BaAl₂GeO₆ (#148) | r2SCAN | calculated band gap: 4.51 eV
ordered In₀.₂₅Al₀.₇₅As₀.₇₅Sb₀.₂₅ (#38) | B3LYP | calculated band gap: 1.79 eV